DFT results

| crystal | space group | case | functional | calculated band gap [eV] |
|---|---|---|---|---|
| SnF2 | P4/nmm, #129 | - | HSE06 | 4.00 |
| C26H12Cl4GaTe14 | P21/m | - | rVV10 | 0.00 |
| Zn3Be2S5 | R3m, #160 | external pressure of 5 GPa | PBEsol | 2.43 |
| CrMoAs2 | Pmc21 | at 12 GPa | r2SCAN | 0.00 |
| Sn3WSe8 | P3m1, #156 | - | MS1 | 0.00 |
| RbRuO3 | R-3m | - | PBEsol | 0.00 |
| ReCo2Si | Fm-3m | - | WC | 0.00 |
| GeI3 | R-3, #148 | cell parameters taken from SiI3 | GW (G0W0@r²SCAN) | 3.84 |